Simulation summary

aqueous [Sn(C<sub>2</sub>H<sub>6</sub>O<sub>7</sub>P<sub>2</sub>)(OH)<sub>2</sub>(H<sub>2</sub>O)<sub>2</sub>] complex, octahedral, singlet, ligand bound by 2 phosphoryl O, protonated at alcohol O and phosphoryl O ×2; ligand, in any protonation state: 1-hydroxyethane-1,1-diphosphonate; B3LYP-D4/C-PCM with no outer waters; shortest bond length from Sn to the ligand's phosphoryl O 2.083 Å; longest bond length from Sn to the ligand's phosphoryl O 2.094 Å; shortest distance from Sn to a coordinated hydroxide oxygen 1.990 Å; maximum Sn–O bond length to a hydroxide ligand 2.032 Å; r<sub>min</sub>(Sn–O<sub>water</sub>) 2.179 Å; d<sub>max</sub>(Sn–OH2) 2.195 Å